First-principles data

* hydrogen solute at the Σ9 (114)[1-10] coincidence-site-lattice symmetric tilt boundary in bcc molybdenum, solute coverage of one atom per 0.84 nm²: r²SCAN (remark: this method missed its lab check) segregation energy at the most stable site, relative to an interstitial site in bulk Mo (negative = favorable segregation) -0.89 eV